DFT results

r²SCAN run on amorphous indium-gallium oxide (1:5 In:Ga), Ga atom (bonded to 4 O; 3.33 Å from the defect) at an O vacancy holding two H (charge 0; as two H on metals; the missing O was bonded to 3 Ga; nearest metals Ga at 2.0 Å, Ga at 2.1 Å, Ga at 2.5 Å, Ga at 3.4 Å and In at 3.5 Å) (remark: not checked against measurements; a learned potential made the glass; with the core hole its sign may differ) finished: initial-state Ga 1s core-level binding energy shift relative to the Ga average in the defect-free film = 0.27 eV, defect-induced initial-state shift in the Ga 1s binding energy of the same atom = -0.06 eV
r²SCAN run on amorphous gallium-zinc oxide (2:1 Ga:Zn), Ga atom (bonded to 4 O; 3.17 Å from the defect) at interstitial H (charge -1; as a hydroxyl; nearest metals Ga at 2.4 Å, Zn at 2.7 Å, Ga at 2.7 Å, Ga at 3.0 Å and Zn at 3.1 Å) (remark: not checked against measurements; a learned potential made the glass; metals trap two of the electrons; without the cell's charged background, about 0.2 eV higher per unit of positive charge; with the core hole its sign may differ) finished: initial-state Ga 1s core-level binding energy shift relative to the Ga average in the defect-free film = 0.54 eV, defect-induced initial-state shift in the Ga 1s binding energy of the same atom = 0.17 eV
r²SCAN run on non-crystalline In–Ga–Zn oxide with [In]:[Ga]:[Zn] = 2:3:1, Ga atom (bonded to 4 O and 1 H; to 4 O without the defect; 1.97 Å from the defect) at interstitial H (charge -1; as H on metal; nearest metals Ga at 1.9 Å, Ga at 2.0 Å, In at 2.0 Å, Zn at 2.6 Å and In at 3.3 Å) (remark: not checked against measurements; a learned potential made the glass; usually not the lowest form at this charge; without the cell's charged background, about 0.2 eV higher per unit of positive charge; with the core hole its sign may differ) finished: initial-state Ga 1s core-level binding energy shift relative to the Ga average in the defect-free film = 0.50 eV, defect-induced initial-state shift in the Ga 1s binding energy of the same atom = 0.12 eV
r²SCAN run on amorphous indium-gallium oxide (1:2 In:Ga), Ga atom (bonded to 4 O; to 5 O without the defect; 2.22 Å from the defect) at an O vacancy holding one H (charge +1; as H on metal; the missing O was bonded to 1 In and 3 Ga; nearest metals Ga at 1.9 Å, Ga at 1.9 Å, Ga at 2.2 Å, In at 2.3 Å and Ga at 3.4 Å) (remark: not checked against measurements; a learned potential made the glass; without the cell's charged background, about 0.2 eV higher per unit of positive charge; with the core hole its sign may differ) finished: initial-state Ga 1s core-level binding energy shift relative to the Ga average in the defect-free film = 0.27 eV, defect-induced initial-state shift in the Ga 1s binding energy of the same atom = 0.32 eV
r²SCAN run on non-crystalline In–Ga–Zn oxide with [In]:[Ga]:[Zn] = 1:4:1, Ga atom (bonded to 5 O; 2.38 Å from the defect) (the lower in shift of 2 such) at interstitial H (charge +1; as a hydroxyl; nearest metals Ga at 2.4 Å, Ga at 2.4 Å, Zn at 2.4 Å, Ga at 2.8 Å and Zn at 3.1 Å) (remark: not checked against measurements; a learned potential made the glass; without the cell's charged background, about 0.2 eV higher per unit of positive charge; with the core hole its sign may differ) finished: initial-state Ga 1s core-level binding energy shift relative to the Ga average in the defect-free film = 0.06 eV, defect-induced initial-state shift in the Ga 1s binding energy of the same atom = 0.14 eV
r²SCAN run on glassy Ga2O3, Ga atom (bonded to 4 O; 2.50 Å from the defect) at an O vacancy (charge +2; the missing O was bonded to 3 Ga; nearest metals Ga at 1.8 Å, Ga at 2.5 Å, Ga at 2.5 Å, Ga at 2.5 Å and Ga at 3.1 Å) (remark: not checked against measurements; a learned potential made the glass; includes a lasting rearrangement of the glass; without the cell's charged background, about 0.2 eV higher per unit of positive charge; with the core hole its sign may differ) finished: initial-state Ga 1s core-level binding energy shift relative to the Ga average in the defect-free film = 0.32 eV, defect-induced initial-state shift in the Ga 1s binding energy of the same atom = 0.28 eV